RuY₂LaCa (No. 123) / PBEsol / density of states within about 0.4 eV of the Fermi level: 1.077 states/eV per atom
thortveitite-type manganese(II) pyroarsenate(110) slab, 5.2-Å-thick slab / HSE06 (remark: not the ground state) / computed band gap: 3.69 eV
cubic magnesium dioxide, Ta_Mg, 1 out of 8 / PBEsol (remark: doubtful: the cell isn't fully relaxed) / substitution energy: -0.92 eV
In₃CuSr (No. 107) / BEEF-vdW / density of states within about 0.4 eV of the Fermi level: 0.433 states/eV per atom
Cd₂ZnMg₃Se₃Te₃ (No. 8) / HSE06 / volume: 29.8 Å³ per atom
Cu₂LuO₄ (No. 88), Cd_Cu, 1 out of 8 / BEEF-vdW / density of states within about 0.4 eV of the Fermi level: 0.315 states/eV per atom / spin polarisation near the Fermi level: 28.79 % / net spin moment of the cell: 2.826 μB / largest spin moment on one atom: 0.363 μB
Cs4AuBr3 (Cmmm), neutral Br-on-Au antisite, 32-atom cell, from the pure elements / r2SCAN / formation energy: -3.63 eV
SrMg5In6 (Cmmm) / PET-OMat-S (machine-learned potential) (remark: doubtful: it relaxed to a cell whose proportions differ from the given one's by over 8%; without LO-TO splitting) / highest zone-center phonon frequency: 197 cm⁻¹
LuY₂LaO₆ (No. 146), Zr_Y (site 1 of 2), 1 out of 6 / PBEsol / lattice constant a: 5.813 Å / lattice constant c: 14.88 Å / mean distance from the doped site to its 6 nearest neighbours: 2.166 Å / change in volume per atom: -0.728 %
Al₄PAs₂Sb (No. 82) / r2SCAN / mean electron effective mass: 0.29 electron masses
Bi₂SbAs₅Te₆ (No. 6) / LDA (remark: doubtful: it relaxed to a cell whose proportions differ from the given one's by over 8%) / volume: 27.7 Å³ per atom
K2NiPbN6O12 (Fm-3), neutral K vacancy, 44-atom cell / HSE06 / computed widest gap near the Fermi level: 2.870 eV / computed gap between filled and empty levels: 0.000 eV / net spin moment of the cell: 3 μB / largest spin moment on one atom: 1.450 μB
NbY₄N₅(110) slab (No. 79), 15.8-Å-thick slab / MS-PBEl / density of states within about 0.2 eV of the Fermi level: 0.337 states/eV per atom
GaInAsSb (No. 1), neutral As_In (site 2 of 2), 32-atom simulation cell, with respect to the elemental phases / PET-OMat-S (machine-learned potential) / formation energy: 1.02 eV
Pd₂Ca₃As₄(001) slab (No. 12), 16.1-Å-thick slab / optB88-vdW / computed band gap: 0.00 eV
Bi₂PdY₆(101̄0) slab (No. 189), 21.7-Å-thick slab / HSE12s / work function: 2.94 eV
CaSr₅SeTe₅ (No. 8) / r2SCAN / formation energy: -2.06 eV per atom
W₆MoNb (No. 47) / HSE12s / density of states within about 0.4 eV of the Fermi level: 0.347 states/eV per atom
RuRhCoAl3 (P3m1), (11-20) surface, 4.1 Å film / HSE06 / computed band gap: 0.00 eV
CoV₃Ta₂ (No. 166), Ti_V, 1 out of 12 / LDA / density of states within about 0.4 eV of the Fermi level: 1.099 states/eV per atom
V₂MnB₄ (No. 44) / SevenNet-0 (machine-learned potential) / energy of mixing from Mn3B4 and V3B4 in the Immm structure: -15.14 meV/atom
NbInO₃ (No. 148) / HSE12 / computed band gap: 1.27 eV
L12 GaFe₃, Pb_Ga, 1 out of 8 / PBEsol / density of states within about 0.4 eV of the Fermi level: 0.636 states/eV per atom / spin polarisation near the Fermi level: -28.48 % / net spin moment of the cell: 54.93 μB / largest spin moment on one atom: 2.356 μB
MoPt3Pd3 (P63/m), (0001) surface, 6.7 Å film / optB88-vdW (remark: doubtful: it includes the strain energy of another functional's geometry) / surface energy: 1.92 J/m²